In3GaN4 (space group Cm) / DFT-HSE06 (remark: doubtful: it includes the strain energy of another functional's geometry) / E$_{mix}$ (ref. InN and GaN, both P63mc) 47.51 meV/atom